Simulation summary

transition state for gas-phase ligand exchange between HfF4 and SiH(CH3)3 to give HfHF3 and SiF(CH3)3, singlet pathway by ωB97X-D3(BJ) => bond-breaking Hf···F distance 2.12 Å, Hf-F Mayer bond order (breaking bond) 0.46, bond-breaking Si···H distance 1.75 Å, Si-H Mayer bond order (breaking bond) 0.41, interatomic distance R(Hf-H) of the incipient bond 1.95 Å, Mayer bond index for the forming Hf-H bond 0.51